Simulation summary

Calculations on the band of the bend of OH bonded to Si (2 modes per cell) at the reacting site before the step O-H* + MoO2Cl2 → O-MoO2Cl* + HCl on (OH + H)/Si(100)-(2×1) with one pair on every dimer and all pairs oriented alike along the row (1.2 nm² surface cell) with r2SCAN+rVV10 (remark: not checked against measurements) yield an IR band intensity per simulation cell (electric field along the surface normal) of 34 km/mol.
Calculations on interstitial Co in rutile GeO2 [P42/mnm] with r2SCAN with HSE06 band edges (remark: a further charge may be stable; a lower state may be missing) yield a highest thermodynamically stable charge state of 3 e and a minimum stable charge q_min of 0.00 e.
Calculations on the reaction Al(N(CH3)2)3* → Al(N(CH3)2)2* + N(CH3)2* on Al-terminated θ-CuAl2(001) precovered with 2.2 dmap per nm² (1.83 nm² cell, dmap: 1-dimethylamino-2-propoxide) with RPBE//rev-vdW-DF2 (remark: the surface itself rearranges; the layer rearranges into a higher form than its reference, and a lower one may exist; any barrier to entering the layer is left out) yield an ETS relative to the gas-phase reactant of 2.46 eV.
Calculations on Pbcn-phase HfO2 with Sc and V substituting 9.38% and 9.38% of the cations, respectively (unstressed, disorder represented by a single Hf26Sc3V3O64 quasirandom cell) with DFT (r2SCAN) (remark: not checked against measurements) yield a ΔE relative to the polar Pca2_1 phase of -12.2 meV per formula unit.
With HSE06 on r2SCAN geometries, we obtain for an O vacancy holding one H (charge 0; as H on metal; the missing O was bonded to 2 In and 2 Ga; nearest metals Ga at 1.8 Å, In at 2.0 Å, In at 2.3 Å, Ga at 2.5 Å and Ga at 3.7 Å) in amorphous ternary oxide containing indium and gallium in a mole ratio of 1 to 2 (remark: not checked against measurements; a learned potential made the glass; it may ionize in a larger cell; this form is never the stable one in HSE06) an rms width of the whole ESR spectrum from In, Ga and H hyperfine coupling of 158.4 mT, a standard deviation σ of the entire In, Ga and H hyperfine pattern in ESR after removing the nucleus with the largest contribution of 30.7 mT and an effective fraction of the ~180-atom cell over which the spin is delocalised (participation ratio) of 0.020.
Calculations on the reaction O-H* + (O)2Ti(OiPr)2* → (O)3Ti(OiPr)* + iPrOH (later ligand exchange; following O-H* + Ti(OiPr)4 → O-Ti(OiPr)3* + iPrOH and then O-H* + O-Ti(OiPr)3* → (O)2Ti(OiPr)2* + iPrOH; the grafted Ti is bonded to two O and one OH of the surface) on hydroxylated α-Al2O3 (0001) with a bridging OH density of 15.3 nm⁻² (cell area 1.37 nm²) with transition-state theory on r2SCAN+rVV10 (remark: this method missed its lab check on barriers; the products lie above the transition state) yield a lg k (k in s⁻¹) from the initial state at 100 °C of 9.2, a lg k (k in s⁻¹) from the initial state at 200 °C of 10.0, a lg k (k in s⁻¹) from the initial state at 300 °C of 10.5 and a lg k (k in s⁻¹) from the initial state at 400 °C of 10.8.
With hybrid DFT (HSE06), we obtain for an O substitutional on N next to a Ti substitutional on Al in aluminum nitride (AlN) (charge +1, spin 1/2, about Cs symmetry, nucleus: Al with 4 N at 1.88 to 1.89 Å, 3.23 Å from the atom with the most spin) (remark: the isotropic part lacks core polarization) a ²⁷Al principal hyperfine constant Aii (smallest in magnitude) of 17.0 MHz, an aluminum-27 A-tensor principal value ranked second by magnitude of 17.7 MHz and a principal ²⁷Al hyperfine coupling of largest magnitude of 21.5 MHz.
Calculations on GaN:Sr,Sn (4.17 and 4.17 cat%, respectively), layered hexagonal structure with the layers fixed flat (unstressed, disorder represented by a single Ga44Sr2Sn2N48 quasirandom cell) with r2SCAN+rVV10 (remark: not checked against measurements) yield an energy relative to the wurtzite phase of 455.5 meV per formula unit.
Calculations on molybdenum diffusion along the (11-24)[1-100] symmetric tilt grain boundary in hexagonal close-packed ruthenium with DFT (r2SCAN) (remark: this method missed its lab check) yield a substitutional molybdenum energy relative to the most stable molybdenum state there of 0.00 eV, an energy of the Mo–vacancy complex on Ru sites above the most stable Mo configuration there of 1.07 eV and a relative energy of the Mo interstitial or interstitialcy, referenced to the most stable Mo state there of 1.32 eV.
Calculations on the reactant complex of the gas-phase protolysis RuCl4 + CH3CH(CH3)OH → Ru(CH3CH(CH3)O)Cl3 + HCl (singlet) with ωB97M-V//ωB97X-D3(BJ) (remark: not checked against measurements; a ground state's spin is unsure) yield a ΔH(298 K) relative to separated reactants of -72.7 kJ/mol.
With RPBE at r2SCAN's lattice, we obtain for S on N's site next to Sc on Ga's site in wurtzite GaN [P63mc] (charge +1, C3v symmetry, local vibrational mode: the 2nd highest of 2, mainly a stretch of Sc-S, in a phonon gap) (remark: its lab check passed, but had no case like this) a harmonic vibrational frequency of 389 cm⁻¹.
Calculations on BaO in the rock-salt structure with Ca occupying 1 of the 16 Ba sites in the cell (SG R3m, σij = 0, pseudocubic a ≤ b ≤ c) with PBEsol on r2SCAN+rVV10 geometries (remark: not checked against measurements) yield an average oxygen Born charge along a of -2.73 e, an avg. O Born effective charge (BEC, bb component) of -2.73 e and a mean O Born charge Z* parallel to the c axis of -2.73 e.